First-principles data

Ba$_{2}$CaSe$_{3}$ (space group P$\bar{3}$m1) by SevenNet-0+D3(BJ) (machine-learned potential) -> second-order elastic constant C$_{44}$ 28.42 GPa, Poisson's ratio ν$_{H}$ in the Hill approximation 0.296, longitudinal wave velocity of the polycrystalline aggregate 3.808 km/s, polycrystalline shear wave velocity 2.051 km/s, Debye characteristic temperature from elastic data 214.7 K
Ba2MnO3 (space group P-3m1), at 8 GPa by HLE17 -> calculated band-gap energy 2.13 eV
Ir2CoPdSi2 (space group P3m1), -2% biaxial strain in the (0001) plane by r2SCAN -> cell parameter a 3.958 Å, unit cell dimension c 11.52 Å, crystallographic density D$_{x}$ 12.88 g/cm^3, mean NN distance 2.409 Å, minimum first-shell distance around Co 2.304 Å, longest Co–X distance (X = first-shell neighbor) 2.898 Å
C5H13N3O3 (space group P-1), +1% biaxial strain in the (001) plane by r2SCAN+D3(BJ) (remark: doubtful) -> electron effective mass 6.84 m0